DFT results

Compound	Space group	Theory	Result
Cd₃Zn₄S₇	No. 160	DFT-HSE06	calculated minimum direct band gap 2.431 eV
RbFeS₂	No. 15	DFT-HSE06	formation energy per atom -1.06 eV atom⁻¹